## a-InGaZnO4 model prepared by cooling at 3 K/ps, O atom (bonded to 1 In and 3 Zn; 3.99 Å from the defect) at interstitial H (charge +1; as a hydroxyl; nearest metals Zn at 2.3 Å, Ga at 2.4 Å, Zn at 2.4 Å, In at 2.6 Å and Zn at 2.7 Å)
LAK on r2SCAN geometries results
remark: such values missed their lab check; a learned potential made the glass; the sign means little, as η is near 1
quadrupole coupling C_Q of ¹⁷O: -2.23 MHz

## a-Ga-Zn-O (cation ratio Ga:Zn = 1:1), O atom (bonded to 1 Ga and 2 Zn; 3.37 Å from the defect) at an O vacancy (charge 0; the missing O was bonded to 2 Ga and 2 Zn; nearest metals Ga at 1.4 Å, Ga at 1.6 Å, Zn at 2.3 Å, Zn at 2.8 Å and Zn at 2.9 Å)
LAK on r2SCAN geometries results
remark: such values missed their lab check; a learned potential made the glass
quadrupole coupling C_Q of ¹⁷O: 3.73 MHz

## a-In-Ga-O (cation ratio In:Ga = 1:5), O atom (bonded to 2 In and 2 Ga at 1.94 to 2.41 Å), pristine structure from quench run 1
r²SCAN results
remark: such values missed their lab check; a learned potential made the glass
quadrupole coupling C_Q of ¹⁷O: -1.52 MHz
field-gradient asymmetry η: 0.85

## amorphous In-Ga-Zn oxide (In:Ga:Zn = 2:1:1), O atom (bonded to 2 In and 1 Ga; 2.57 Å from the defect) at interstitial H (charge +1; as a hydroxyl; nearest metals Zn at 2.4 Å, Ga at 2.5 Å, In at 2.7 Å, Zn at 2.8 Å and Ga at 3.1 Å)
HSE06 on r2SCAN geometries results
remark: such values missed their lab check; a learned potential made the glass
quadrupole coupling C_Q of ¹⁷O: 3.57 MHz

## amorphous indium gallium zinc oxide with an atomic ratio of In:Ga:Zn = 4:2:3, O atom (bonded to 3 In; 3.93 Å from the defect) at interstitial H (charge -1; as a hydroxyl; nearest metals In at 2.3 Å, Zn at 2.5 Å, In at 2.6 Å, Zn at 2.8 Å and In at 2.9 Å)
r²SCAN results
remark: such values missed their lab check; a learned potential made the glass; metals trap two of the electrons, and in HSE06 such forms are almost never as stable as charge +1; includes a lasting rearrangement of the glass
quadrupole coupling C_Q of ¹⁷O: 3.68 MHz
field-gradient asymmetry η: 0.46

## amorphous indium gallium zinc oxide with an atomic ratio of In:Ga:Zn = 10:1:1, O atom (bonded to 3 In and 1 Ga at 1.89 to 2.29 Å), pristine structure from quench run 2
r2SCAN with semicore states results
remark: such values missed their lab check; a learned potential made the glass
quadrupole coupling C_Q of ¹⁷O: -2.03 MHz

## amorphous indium gallium zinc oxide with an atomic ratio of In:Ga:Zn = 2:2:1, O atom (bonded to 2 Ga and 1 Zn; 3.50 Å from the defect) at interstitial H (charge -1; as a hydroxyl; nearest metals Zn at 2.5 Å, In at 2.7 Å, In at 2.8 Å, Ga at 2.9 Å and Zn at 2.9 Å)
HSE06 on r2SCAN geometries results
remark: such values missed their lab check; a learned potential made the glass; it may ionize in a larger cell; metals trap two of the electrons, and in HSE06 such forms are almost never as stable as charge +1; includes a lasting rearrangement of the glass
quadrupole coupling C_Q of ¹⁷O: 4.13 MHz

## amorphous indium gallium zinc oxide with an atomic ratio of In:Ga:Zn = 2:1:3, O atom (bonded to 2 In and 1 Zn at 1.94 to 2.13 Å), pristine structure from quench run 1
HSE06 on r2SCAN geometries results
remark: such values missed their lab check; a learned potential made the glass
quadrupole coupling C_Q of ¹⁷O: 4.92 MHz

## a-Ga-Zn-O (cation ratio Ga:Zn = 1:2), O atom (bonded to 3 Zn; 3.23 Å from the defect) at an O vacancy (charge 0; the missing O was bonded to 1 Ga and 2 Zn; nearest metals Ga at 1.5 Å, Zn at 1.6 Å, Zn at 2.0 Å, Ga at 3.1 Å and Zn at 3.6 Å)
HSE06 on r2SCAN geometries results
remark: such values missed their lab check; a learned potential made the glass
quadrupole coupling C_Q of ¹⁷O: 3.79 MHz

## amorphous indium gallium zinc oxide with an atomic ratio of In:Ga:Zn = 4:1:1, O atom (bonded to 3 In at 2.05 to 2.11 Å), pristine structure from quench run 3
LAK on r2SCAN geometries results
remark: such values missed their lab check; a learned potential made the glass
quadrupole coupling C_Q of ¹⁷O: 4.13 MHz

## amorphous indium gallium zinc oxide with an atomic ratio of In:Ga:Zn = 1:1:2, O atom (bonded to 1 In and 3 Zn; 3.79 Å from the defect) at interstitial H (charge -1; as a hydroxyl; nearest metals Zn at 2.3 Å, Zn at 2.4 Å, In at 2.5 Å, Zn at 2.8 Å and Zn at 3.1 Å)
r²SCAN results
remark: such values missed their lab check; a learned potential made the glass; metals trap two of the electrons, and in HSE06 such forms are almost never as stable as charge +1
quadrupole coupling C_Q of ¹⁷O: 1.63 MHz
field-gradient asymmetry η: 0.52

## a-In-Zn-O (cation ratio In:Zn = 1:5), O atom (bonded to 1 In and 3 Zn at 1.92 to 2.10 Å), pristine structure from quench run 2
LAK on r2SCAN geometries results
remark: such values missed their lab check; a learned potential made the glass
quadrupole coupling C_Q of ¹⁷O: -1.50 MHz

## a-In-Zn-O (cation ratio In:Zn = 1:3), O atom (bonded to 3 In; to 4 In without the defect; 2.76 Å from the defect) at an O vacancy holding two H (charge +2; as one H on metal and a hydroxyl; the missing O was bonded to 2 In and 2 Zn; nearest metals Zn at 1.8 Å, Zn at 2.3 Å, In at 2.5 Å, In at 2.6 Å and Zn at 2.8 Å)
r²SCAN results
remark: such values missed their lab check; a learned potential made the glass
quadrupole coupling C_Q of ¹⁷O: 4.20 MHz
field-gradient asymmetry η: 0.87

## amorphous indium gallium zinc oxide with an atomic ratio of In:Ga:Zn = 3:2:1, O atom (bonded to 3 In and 1 Ga; 2.49 Å from the defect) at an O vacancy holding one H (charge -1; as H on metal; the missing O was bonded to 2 In and 2 Ga; nearest metals Ga at 2.0 Å, In at 2.1 Å, In at 2.2 Å, Ga at 2.2 Å and In at 3.5 Å)
HSE06 on r2SCAN geometries results
remark: such values missed their lab check; a learned potential made the glass; metals trap two of the electrons, and in HSE06 such forms are almost never as stable as charge +1
quadrupole coupling C_Q of ¹⁷O: -3.66 MHz

## amorphous indium gallium zinc oxide with an atomic ratio of In:Ga:Zn = 5:1:6, O atom (bonded to 2 In and 2 Zn; 3.04 Å from the defect) at an O vacancy (charge 0; the missing O was bonded to 3 In; nearest metals In at 1.3 Å, In at 2.2 Å, In at 3.0 Å, Zn at 3.3 Å and In at 3.3 Å)
r²SCAN results
remark: such values missed their lab check; a learned potential made the glass; includes a lasting rearrangement of the glass
quadrupole coupling C_Q of ¹⁷O: -1.73 MHz
field-gradient asymmetry η: 0.41

## a-In-Ga-O (cation ratio In:Ga = 1:2), O atom (neighbours Ga at 1.81 Å (which has 4 O), In at 2.10 Å (6 O), In at 2.11 Å (6 O); 3.83 Å from the defect) at an O vacancy (charge +2; the missing O was bonded to 1 In and 2 Ga; nearest metals Ga at 1.8 Å, Ga at 2.2 Å, In at 2.7 Å, Ga at 3.5 Å and Ga at 3.5 Å)
LAK on r2SCAN geometries results
remark: such values missed their lab check; a learned potential made the glass; includes a lasting rearrangement of the glass
quadrupole coupling C_Q of ¹⁷O: 5.60 MHz
field-gradient asymmetry η: 0.57

## a-In-Zn-O (cation ratio In:Zn = 1:1), O atom (bonded to 3 In; 3.35 Å from the defect) at an O vacancy holding one H (charge -1; as H on metal; the missing O was bonded to 4 In; nearest metals In at 1.9 Å, In at 2.1 Å, In at 2.3 Å, In at 2.6 Å and Zn at 3.1 Å)
r²SCAN results
remark: such values missed their lab check; a learned potential made the glass; it may ionize in a larger cell; metals trap two of the electrons, and in HSE06 such forms are almost never as stable as charge +1
quadrupole coupling C_Q of ¹⁷O: 5.19 MHz
field-gradient asymmetry η: 0.54

## amorphous In-Ga-Zn oxide (In:Ga:Zn = 3:1:2), O atom (bonded to 2 In, 1 Ga and 1 Zn at 1.97 to 2.25 Å), defect-free, quenched sample 5
r²SCAN results
remark: such values missed their lab check; a learned potential made the glass
quadrupole coupling C_Q of ¹⁷O: 2.22 MHz
field-gradient asymmetry η: 0.52

## amorphous indium gallium zinc oxide with an atomic ratio of In:Ga:Zn = 1:4:1, O atom (bonded to 3 Ga; 2.45 Å from the defect) at an O vacancy holding one H (charge -1; as H on metal; the missing O was bonded to 3 Ga; nearest metals Ga at 1.5 Å, Ga at 1.6 Å, Ga at 2.1 Å, Ga at 2.7 Å and Ga at 3.4 Å)
r²SCAN results
remark: such values missed their lab check; a learned potential made the glass; metals trap two of the electrons, and in HSE06 such forms are almost never as stable as charge +1
quadrupole coupling C_Q of ¹⁷O: 5.57 MHz
field-gradient asymmetry η: 0.23

## amorphous indium gallium zinc oxide with an atomic ratio of In:Ga:Zn = 1:2:1, O atom (bonded to 2 In and 1 Ga at 1.83 to 2.09 Å), pristine structure from quench run 1
HSE06 on r2SCAN geometries results
remark: such values missed their lab check; a learned potential made the glass
quadrupole coupling C_Q of ¹⁷O: 5.50 MHz

## a-In-Ga-O (cation ratio In:Ga = 1:1), O atom (bonded to 3 In and 1 Ga; 3.90 Å from the defect) at interstitial H (charge -1; as a hydroxyl; nearest metals Ga at 2.4 Å, Ga at 2.5 Å, In at 2.7 Å, In at 2.7 Å and Ga at 2.7 Å)
HSE06 on r2SCAN geometries results
remark: such values missed their lab check; a learned potential made the glass; metals trap two of the electrons, and in HSE06 such forms are almost never as stable as charge +1; includes a lasting rearrangement of the glass
quadrupole coupling C_Q of ¹⁷O: 2.32 MHz

## amorphous In-Ga-Zn oxide (In:Ga:Zn = 3:1:1), O atom (bonded to 2 In and 1 Ga at 1.87 to 2.16 Å), defect-free, quenched sample 4
HSE06 on r2SCAN geometries results
remark: such values missed their lab check; a learned potential made the glass; the sign means little, as η is near 1
quadrupole coupling C_Q of ¹⁷O: 3.79 MHz

## a-In-Ga-O (cation ratio In:Ga = 2:1), O atom (bonded to 3 In and 1 Ga; 3.59 Å from the defect) at an O vacancy holding one H (charge +1; as H on metal; the missing O was bonded to 1 In and 2 Ga; nearest metals Ga at 2.1 Å, Ga at 2.5 Å, In at 3.1 Å, Ga at 3.2 Å and Ga at 3.6 Å)
HSE06 on r2SCAN geometries results
remark: such values missed their lab check; a learned potential made the glass
quadrupole coupling C_Q of ¹⁷O: -2.09 MHz

## amorphous indium gallium zinc oxide with an atomic ratio of In:Ga:Zn = 1:3:2, O atom (bonded to 1 In, 1 Ga and 2 Zn; 3.04 Å from the defect) at an O vacancy holding one H (charge -1; as H on metal; the missing O was bonded to 1 Ga and 3 Zn; nearest metals Ga at 1.6 Å, Zn at 1.6 Å, Ga at 2.0 Å, Ga at 3.2 Å and Ga at 3.3 Å)
HSE06 on r2SCAN geometries results
remark: such values missed their lab check; a learned potential made the glass; it may ionize in a larger cell; metals trap two of the electrons, and in HSE06 such forms are almost never as stable as charge +1
quadrupole coupling C_Q of ¹⁷O: -3.00 MHz